Calculated properties

With binary-encounter-Bethe (BEB) theory on Hartree-Fock orbitals with an ωB97M-V threshold, we obtain for gaseous GeMe3Br (name: bromotrimethylgermane) (remark: not checked against measurements) a σ_max (total electron-impact ionization) of 16.3 Å² and an electron kinetic energy at the ionisation cross-section peak (E_peak) of 67 eV.
Calculations on gaseous TaCl5(C2H4) (name: pentachloro(ethylene)tantalum) with binary-encounter-Bethe (BEB) theory on Hartree-Fock orbitals with an ωB97M-V threshold (remark: not checked against measurements; Hartree-Fock's electronic state may differ from DFT's) yield a total electron-impact ionization cross section at 100 eV of 22.5 Å², a total electron-impact ionization cross section at 200 eV of 17.7 Å², a total electron-impact ionization cross section at 500 eV of 10.3 Å² and a total electron-impact ionization cross section at 1000 eV of 6.19 Å².
With r2SCAN ΔSCF, we obtain for an O atom (neighbours In at 2.09 Å (which has 3 O), In at 2.20 Å (5 O), In at 2.30 Å (6 O); 3.23 Å from the defect) at an O vacancy (charge 0; the missing O was bonded to 3 In and 1 Ga; nearest metals In at 1.5 Å, In at 2.1 Å, In at 2.4 Å, Ga at 2.8 Å and In at 3.7 Å) in amorphous phase of InGaZnO4 (270 K/ps quench) (remark: not checked against measurements; a learned potential made the glass) an O 1s binding energy relative to the average for oxygen in the defect-free film of -0.85 eV.
With r2SCAN+rVV10 + harmonic transition-state theory on rescaled r2SCAN geometries and vibrations, we obtain for O migration by the interstitial mechanism in RhAl (Pm-3m) (under 1 bar of O2, as if the solution stayed dilute and no compound formed) (remark: not checked against measurements) a log10 P (permeability in atoms/m/s, T = 100 °C) of 9.5, a log10 P (permeability in atoms/m/s, T = 400 °C) of 13.3 and a log10 P (permeability in atoms/m/s, T = 800 °C) of 15.2.